Calculated properties

hexagonal SrPt$_{3}$Al$_{2}$ in P6/mmm / rMS-RPBEl / ΔE$_{f}$: -1.04 eV per atom
PdAlSn in F-43m / PBEsol / mean atomic volume: 19.3 Å³/atom
NiCuAl2 in P4/mmm, on the lattice of NiPtAl2 / PBEsol / density of states within about 0.2 eV of the Fermi energy: 0.250 states/eV per atom / average Fermi velocity: 9.073 10⁵ m/s / highest spin magnetic moment among all atomic sites: 0.000 μ_B
Zr8Fe3Ni in P422 / BLYP (remark: doubtful: it includes the strain energy of another functional's geometry) / enthalpy of mixing ΔH$_{mix}$ from the I4/mcm end members Zr$_{2}$Ni and Zr$_{2}$Fe: 2.627 meV/atom
MgCd3S4 in R3m, -4.5% biaxial strain in the (10-10) plane, other dimensions held / mBEEF / calculated bandgap energy: 2.34 eV
rhombohedral AsAt$_{3}$ in R-3, at 6 GPa / r²SCAN+D3(BJ) / minimum optical phonon frequency ω$_{min}$ at the Γ point (imaginary modes negative): 42.42 1/cm
tetragonal MnGaGe in P4/nmm, -2.4% uniaxial strain along [100] / HSE06 (remark: doubtful) / mean atomic volume: 17.0 Å³/atom
hexagonal AgCuGa$_{2}$O$_{4}$ in P-6m2, -3.6% biaxial strain in the (0001) plane / r2SCAN (remark: without LO-TO splitting) / highest Γ-point phonon frequency: 759 1/cm